Simulation summary

Formula; Symmetry; Functional; States at the Fermi level [per eV per atom]
monoclinic ScZrGe2; P2/c, monoclinic; r2SCAN; 0.30
BaSr3Au3; Cmcm; r2SCAN; 0.73
Ca2Fe12As7; Pm; r2SCAN; 0.41
rhombohedral Y4Rh2Pd; R-3m, rhombohedral; r2SCAN; 0.46
La2Ni4PdSi3; P-4m2; r2SCAN; 0.71
La4YTe5; I4/mmm; r²SCAN+rVV10; 0.65
orthorhombic Hf3GeC; Cmcm, orthorhombic; r2SCAN; 0.45
orthorhombic Mn6NiRh5; Immm, orthorhombic; r2SCAN; 0.60
cubic CoSnSb; F-43m, cubic; r2SCAN; 0.51
orthorhombic TiCoNiRh; Pmmm, orthorhombic; r2SCAN; 0.50
tetragonal Pd3AgGa2; P4/mmm, tetragonal; r2SCAN; 0.29
monoclinic Rb2Cu2ScS4; C2/m, monoclinic; r2SCAN; 0.33
monoclinic K3Sb2; C2/c, monoclinic; r²SCAN+rVV10; 0.78
orthorhombic GaSn5; Cmmm, orthorhombic; r2SCAN; 0.51
Y2InSi2; P4/mbm; r2SCAN; 0.31
orthorhombic Pt5In; Cmmm, orthorhombic; r2SCAN; 0.97